Computed values

Crystal  Symmetry  System  Functional  Remark  Result
LaYCo₂O₆  P-3m1  -  HSE06  not the ground state  total magnetic moment per atom 0.40 μB per atom
TaNbP₂  P-6  -  PET-OMAD-S (machine-learned potential)  -  ΔHf -0.43 eV/atom
Zn₃SSeTe  Imm2  -  PBEsol  -  V/N 23.0 Å3/atom
spinel-like lithium cobalt oxide  -  -  PBE+U  -  total magnetic moment per atom 0.00 μB per atom
TaNbTiSi₆  P2  -  PET-OMat-S (machine-learned potential)  -  VRH shear modulus G 120.1 GPa; Hill Young's modulus EH 289.7 GPa
Cd₄S₂TeSe  P-4m2  -  PET-OMat-S (machine-learned potential)  -  V/N 29.5 Å3/atom
nickel chloride  -  isolated sheet  TPSS  -  total magnetic moment per atom 0.67 μB per atom
Mg₂CdFeO₄  P4/mmm  under 2.5 GPa pressure  PBEsol  -  N(E) within ~0.2 eV of EF 0.392 states/eV per atom; spin polarization around the Fermi energy -71.33 %; largest atomic spin magnetic moment 2.782 μB